formula, symmetry, method, result
CdIn2SiO6, R3, r²SCAN+D4, static dielectric constant 13.4
cubic HfAuCuZn, F4̄3m, PET-OMat-S (machine-learned potential), bulk modulus 132 GPa
NiAs-type IrSn, P6₃/mmc, LAK, density of states within about 0.2 eV of the Fermi level 0.381 states/eV per atom; mean Fermi velocity 8.324 10⁵ m/s
trigonal MgCdHg₄Te₆, P3m1, HSEsol, computed band gap 0.31 eV